Calculated properties

Calculations on NbW3 (Fm-3m, cubic) (start: PBEsol) with G0W0@PBEsol yield a PBEsol+G0W0 quasiparticle lifetime of electrons 2 eV above the Fermi level of 21.6 fs, a PBEsol+G₀W₀ inelastic mean free path (IMFP) of 2 eV electrons of 15.3 nm, an inelastic lifetime τ of 2 eV holes from PBEsol-based G0W0 of 10.9 fs, a hole inelastic mean free path at 2 eV (G0W0 on top of PBEsol) of 4.8 nm and a PBEsol+G₀W₀ inelastic mean free path (IMFP) of 5 eV electrons of 1.9 nm. In the lab, CuSbSe2 (Pnma) shows a formation enthalpy of -98.5 kJ/mol, or -0.255 eV/atom (298 K, EMF). With r2SCAN+rVV10, we obtain for příbramite (CuSbSe2) (Pnma) a formation energy of -0.25 eV per atom. Calculations on Ca3PtIn3Ge2 (P-62m, hexagonal) with the Boltzmann equation for a metal (r2SCAN, scaled by Ziman's formula, with PBEsol's spin-orbit correction) yield a r2SCAN Ziman electron-phonon resistivity at 77 K, SOC-corrected where applicable of 6.54 μΩ-cm. Calculations on SrZnCl4 (I41/a, tetragonal) with r2SCAN+rVV10 yield a formation energy of -2.19 eV per atom. With r2SCAN, we obtain for the Sc2Pd3Ga(11-20) surface (P-3m1, trigonal) an E_surf of 1.24 J m-2. Calculations on NaCl-type ZrSe with Meep, on r2SCAN+rVV10 yield a 365 nm extinction ratio as a wire-grid polarizer of 5.0 dB and a wire-grid transmittance T at λ = 365 nm of 44 %. With r2SCAN, we obtain for HfSnSi4O12 (C2/c) (remark: without LO-TO splitting) a maximum zone-center phonon frequency (no LO-TO splitting) of 1146 1/cm. With r2SCAN+rVV10, we obtain for the BiSb3Se6(0001) surface (R3m, rhombohedral) an E_surf of 0.16 J m-2. With r2SCAN, from the Fermi surface, we obtain for Ta5Ge3 (I4/mcm) a direction-averaged plasma frequency of 3.94 eV. With HSE06, we obtain for Mg3BiSb (P3m1, trigonal) a computed bandgap energy of 0.39 eV. Calculations on HfMnGe (Pnma, orthorhombic) with r2SCAN yield a formation energy of -0.62 eV per atom. With Boltzmann equation in r2SCAN, we obtain for ordered Cd0.8Zn0.2S (R3m, rhombohedral) a coherence fraction κC/(κP + κC) at 300 K from r2SCAN BTE calculations of 1.55 %, a lattice thermal conductivity anisotropy κ_max/κ_min at 300 K (r2SCAN) of 1.12, a lattice thermal conductivity along the least conductive direction at 300 K (r2SCAN) of 6.96 W/m·K, a r2SCAN average phonon linewidth-to-frequency ratio at 300 K of 1.5 % and a lattice thermal conductivity (κxx + κyy + κzz)/3 at 300 K (r2SCAN, BTE) of 7.54 W/m·K. With HSEsol, we obtain for Ca2Ti3O8 (C2/m, monoclinic) a mean atomic volume of 12.0 Å^3/atom. Calculations on pseudowollastonite-type SrGeO3 with the Bethe-Salpeter equation for an X-ray absorption spectrum (on r2SCAN's bands) (remark: at one of O's 5 sites) yield a σ_abs at the first O K-edge XAS peak (BSE) of 1.77 Mb. Calculations on Sr2BeSi2O7 (P-421m, tetragonal) with HSE06 yield a computed smallest valence-to-conduction band separation at the same k-point of 7.00 eV and a computed SOC-corrected band gap of 6.80 eV. With r2SCAN, we obtain for the Cu5Sn(11-2) surface (C2/m, monoclinic) a work function of 4.71 eV. When YAl3(BO3)4 (R32) is measured, the density is 3.72 g/cm³ (huntite type, single crystal). With r2SCAN+rVV10, we obtain for YAB (YAl3(BO3)4) (R32, rhombohedral) a mass density of 3.76 g cm⁻³, an E_hull (compound itself excluded from the hull) of -16 meV atom⁻¹ and a cohesive energy per atom of 6.88 eV per atom. Calculations on ZnInAsTe (R3m, rhombohedral) with HSE06 yield a computed smallest valence-to-conduction band separation at the same k-point of 1.02 eV and a computed SOC-corrected band gap of 0.81 eV. With r2SCAN+rVV10, we obtain for the K3SbSe3(201) surface (P213, cubic) an E_surf of 0.37 J m-2. With an index that was given by hand, we obtain for Ti4SnSe8 (R-3m) (gap: HSE06, wavelength: 365, period: 100, width: 30, height: 150) (remark: with an index that was given by hand) a 365 nm extinction ratio as a wire-grid polarizer of 21.8 dB, a wire-grid transmittance T at λ = 365 nm of 65 %, a film refractive index at 365 nm of 2.12 and a thin-film extinction coefficient (k) at λ = 365 nm of 2.12. With r2SCAN+rVV10, we obtain for SmP3O9 (C2221, orthorhombic) a shear modulus G of 34 GPa and an E of 90 GPa. Calculations on the CaPb2RuO6(01-12) surface (R-3, rhombohedral) with r2SCAN (remark: perhaps lowered by a distortion) yield an E_surf of 0.67 J m-2. Calculations on Fe2Co3Ge (P-3m1, trigonal) with r2SCAN yield a shear modulus G of 108 GPa and an E of 274 GPa. Calculations on ZnBeO2 (I-42d) (temperature: 300, bands: hse06, carriers: electrons, doping: 18) with phonons at Γ and the response to a field (r2SCAN) yield a static dielectric constant εs (AMSET input) of 8.5 and a polar phonon effective energy ħω_eff of 76 meV.